DFT results

| formula | system | functional | remark | result |
|---|---|---|---|---|
| In2O3(111) (bixbyite, hydroxylated, bridging OH: 3.4 nm⁻²) | N atom (in C9H17N2Zr; bonded to 2 C and Zr, and to In of the surface) of the adsorbed product of the step O-H* + ZrCp(NMe2)3 → O-Zr(C5H5)(NMe2)2* + HNMe2, adsorbed at a surface density of 0.56 × 10¹⁴ per cm² | r2SCAN ΔSCF on r2SCAN+rVV10 geometries | its lab check passed, but had no case like this; the product may have lower forms | N 1s BE (vs. E_vac of the adsorbate-free surface, one-point calibration to experiment) 402.73 eV |
| clean Pt(111) surface | N atom (bonded to 2 C and Hf, and to Pt of the surface; one of 2 alike) of intact adsorbed Hf(NMe2)4, adsorbed at a surface density of 0.94 × 10¹⁴ per cm² | PBEsol ΔSCF on r2SCAN+rVV10 geometries | its lab check passed, but had no case like this | E_B(N 1s) (E_F = 0, calibrated to one experimental line) 398.15 eV |
| hydroxylated α-Al2O3(0001), with 15.3 bridging OH per nm² | N atom (in C9H24N3Zr; bonded to 2 C and Zr; accepting an H bond from O; one of 3 alike) of the adsorbed product of the step O-H* + Zr(NEtMe)4 → O-Zr(NEtMe)3* + HNEtMe, coverage 0.73 per nm² | HSE06 ΔSCF on r2SCAN+rVV10 geometries | its lab check passed, but had no case like this; the product may have lower forms | N 1s BE (vs. E_vac of the adsorbate-free surface, one-point calibration to experiment) 401.28 eV |
| hydroxylated (001) surface of monoclinic HfO2 with 7.6 bridging OH groups per nm² | N atom (bonded to 2 C and Hf, and to Hf of the surface) of intact adsorbed HfCp(NMe2)3, adsorbed at a surface density of 0.95 × 10¹⁴ per cm² | r2SCAN ΔSCF on r2SCAN+rVV10 geometries | its lab check passed, but had no case like this; partly dissociated, with a bond stretched by over 18%; at best metastable, as a reacted form is lower | N 1s BE (vs. E_vac of the adsorbate-free surface, one-point calibration to experiment) 402.57 eV |
| hydroxylated (001) surface of monoclinic ZrO2 with 7.5 bridging OH groups per nm² | N atom (in C9H24N3Zr; bonded to 2 C and Zr, and to Zr of the surface) of the adsorbed product of the step O-H* + Zr(NEtMe)4 → O-Zr(NEtMe)3* + HNEtMe, adsorbed at a surface density of 0.93 × 10¹⁴ per cm² | PBEsol ΔSCF on r2SCAN+rVV10 geometries | its lab check passed, but had no case like this; the product may have lower forms | N 1s BE (vs. E_vac of the adsorbate-free surface, one-point calibration to experiment) 402.72 eV |
| adsorbate-free β-Si3N4(0001) | surface N atom (bonded to 3 Si; 0.4 Å below the adsorbate-free surface's top heavy atom; N-Si 1.73 to 1.93 Å) beside reacted MoF6 (split into F3Mo (on N) and 3 × F (on Si)), adsorbed at a surface density of 0.67 × 10¹⁴ per cm² | HSE06 ΔSCF on r2SCAN+rVV10 geometries | its lab check passed, but had no case like this; the surface is metastable, as it has a lower form; other products may be lower | N 1s BE (vs. E_vac of the adsorbate-free surface, one-point calibration to experiment) 402.79 eV; XPS chemical shift of N 1s from the substrate component 0.14 eV |